Formula & Symmetry & Theory & Nearest neighbours (Mg–Rh) [Å] & Nearest neighbours (W–Rh) [Å] \\
\hline
Mg$_3$WRh$_4$ & I4/mmm & r2SCAN & 2.63 & 2.63 \\